Crystal	Space group	Case	Functional	Surface energy [J/m²]
ordered In₀.₄Ga₀.₆P₀.₄As₀.₆	Imm2	(0 1 0)-oriented surface, slab thickness = 6.1 Å	PET-OMat-S (machine-learned potential)	0.59